Simulation summary

DD-PBE0 on r2SCAN geometries run on interstitially incorporated Ni in amorphous AlN, charge 0, mean over cells (remark: not checked against measurements; a learned potential made the glass; an electronic state is unsure; a lower path may be missing) finished: diffusion barrier for 10 Å of travel starting at the global-minimum site = 2.70 eV
r²SCAN run on Sn_Ni substitutional defect in amorphous Ni50Ta50, mean over sites (remark: not checked against measurements; a learned potential made the glass; only 1 site gave a value; sites were chosen for an easy hop of the host's atom) finished: jump barrier into an adjacent nickel vacancy = 2.94 eV
r²SCAN run on amorphous In-Zn-O with In:Zn = 5:1, In atom (bonded to 5 O; to 6 O without the defect; 3.33 Å from the defect) at interstitial H (charge -1; as a hydroxyl; nearest metals In at 2.5 Å, In at 2.5 Å, In at 2.6 Å, In at 2.9 Å and In at 2.9 Å) (remark: not checked against measurements; a learned potential made the glass; the structure isn't a minimum in HSE06; it may ionize in a larger cell; metals trap two of the electrons, and in HSE06 such forms are almost never as stable as charge +1; includes a lasting rearrangement of the glass; without the cell's charged background, about 0.2 eV higher per unit of positive charge; with the core hole its sign may differ) finished: In 1s XPS binding energy shift (initial-state approximation) referenced to the mean of all In sites in the defect-free film = 0.05 eV, initial-state In 1s core-level binding energy shift relative to the same atom in the defect-free structure = 0.14 eV
r²SCAN run on oxygen vacancy with incorporated sulfur near the interface between amorphous ZrO2 and the amorphous Al2O3 beneath it, 0.1 Å into the amorphous Al2O3 from interface 1 (remark: one site in one model; includes a wider rearrangement of the stack; a lower structure may be missing; not checked against measurements) finished: reaction energy for defect passivation referenced to orthorhombic S8 (negative for exothermic), Fermi level at gap centre of amorphous ZrO2 = 0.28 eV, energy of the passivation reaction with H2S that releases H2 (negative = exothermic), E_F at midgap of amorphous ZrO2 = 0.57 eV
GGA-PBEsol run on OH-terminated α-cristobalite SiO2(101) with 4.9 single Si-OH groups per nm², band of the O-H stretch of hydrogen-bonded OH bonded to Si (the higher in wavenumber of 2 such; one mode per cell) at the reacting site after the step Ge-O-H* + Hf(NMe2)4 → Ge-O-Hf(NMe2)3* + HNMe2 (earlier: GeCl4 binds at O-H and loses Cl as HCl, then H2O replaces the grafted group's Cl with OH, releasing HCl (three times)), 1.6 nm² cell (remark: such values missed their lab check in r2SCAN+rVV10; the product may have lower forms) finished: band position (harmonic approximation) = 3176 cm⁻¹
r2SCAN+rVV10 run on wurtzite Al0.75Sc0.25N with Hf on 6.25% of the cation sites and compensating vacancies on 2.08% of the cation sites, (0001) film at 0% biaxial strain, one quasi-random Al32Sc12Hf3N48 cell finished: average first-shell bond length of Sc = 2.085 Å
LAK on r2SCAN geometries run on amorphous 1:4:1 indium-gallium-zinc oxide, In atom (bonded to 5 O at 2.03 to 2.36 Å), defect-free, quenched sample 3 (remark: such values missed their lab check, which had only other elements; a learned potential made the glass) finished: ¹¹⁵In quadrupole coupling C_Q (eQV_zz/h) = 95 MHz
r2SCAN on HSE06 geometries run on indium phosphide, pair made of Cd incorporated on the In sublattice and Cd incorporated on the In sublattice, charge -1, spin 1/2, about C2v symmetry, nucleus: P with 3 In at 2.54 to 2.55 Å and 1 Cd at 2.58 Å, 4.14 Å from the atom with the most spin, mean of 2 alike (remark: probably depends on the cell's size; the isotropic part lacks core polarization) finished: isotropic ³¹P hyperfine coupling constant = 59.2 MHz, ³¹P anisotropic hyperfine coupling constant b (A∥ = a + 2b) = 32.4 MHz